First-principles data

Task: estimate the r2SCAN meta-GGA result for an In atom (with a share of the trapped electrons; neighbours O at 2.07, 2.15, 2.26, 2.33 and 2.37 Å; nearest metal In at 2.89 Å; 4.11 Å from the defect) at interstitial H (charge -1; as a hydroxyl; nearest metals In at 2.5 Å, In at 2.5 Å, In at 2.6 Å, In at 2.9 Å and In at 2.9 Å) in amorphous In-Zn oxide (In:Zn = 5:1) (remark: such values missed their lab check, which had only other elements; a learned potential made the glass; the structure isn't a minimum in HSE06; it may ionize in a larger cell; metals trap two of the electrons, and in HSE06 such forms are almost never as stable as charge +1; includes a lasting rearrangement of the glass).
Answer: nuclear quadrupole interaction constant C_Q(¹¹⁵In) 215 MHz and EFG tensor asymmetry 0.88

Q: What does HSE06 on r2SCAN geometries give for an In atom (bonded to 5 O and 1 H; to 5 O without the defect; 1.97 Å from the defect) at interstitial H (charge -1; as H on metal; nearest metals Zn at 1.7 Å, In at 2.0 Å, In at 2.8 Å, Zn at 3.1 Å and Ga at 3.4 Å) in amorphous indium gallium zinc oxide with an atomic ratio of In:Ga:Zn = 1:1:2 (remark: such values missed their lab check, which had only other elements; a learned potential made the glass; usually not the lowest form at this charge)?
A: The nuclear quadrupole interaction constant C_Q(¹¹⁵In) is 204 MHz.

Q: What does HSE06 on r2SCAN geometries give for an In atom (bonded to 6 O; 3.79 Å from the defect) at interstitial H (charge -1; as H on metal; nearest metals Ga at 1.6 Å, Ga at 1.9 Å, Ga at 2.6 Å, Ga at 2.9 Å and Ga at 3.0 Å) in a-In-Ga-O (cation ratio In:Ga = 1:5) (remark: such values missed their lab check, which had only other elements; a learned potential made the glass; usually not the lowest form at this charge)?
A: The nuclear quadrupole interaction constant C_Q(¹¹⁵In) is 100 MHz.

Task: estimate the LAK on r2SCAN geometries result for an In atom (bonded to 5 O; 2.69 Å from the defect) at interstitial H (charge -1; as a hydroxyl; nearest metals In at 2.3 Å, In at 2.7 Å, In at 2.7 Å, In at 2.8 Å and In at 3.1 Å) in amorphous In2O3 (remark: such values missed their lab check, which had only other elements; a learned potential made the glass; it may ionize in a larger cell; metals trap two of the electrons, and in HSE06 such forms are almost never as stable as charge +1; includes a lasting rearrangement of the glass).
Answer: nuclear quadrupole interaction constant C_Q(¹¹⁵In) 147 MHz